According to r2SCAN, La2YMg3Ir2Pt [Amm2] has an elastic constant (C11) of 126 GPa, an elastic constant (C12) of 72.6 GPa, an elastic constant (C13) of 70.3 GPa, an elastic constant (C22) of 116 GPa, an elastic constant (C23) of 59.8 GPa and an elastic constant (C33) of 126 GPa.

According to r2SCAN+rVV10, C16H15NO2 [P-1] has an elastic constant (C45) of 1.5 GPa, an elastic constant (C46) of 1.3 GPa and an elastic constant (C56) of 0.4 GPa.